DFT results

At the HSE06@PBE level, Ba2LaNbS6 [C2/m] (+0.8% biaxial strain in the (001) plane) (remark: doubtful: the step to a band edge, which was taken from another method's bands, may not hold here) shows a calculated band gap of 1.85 eV.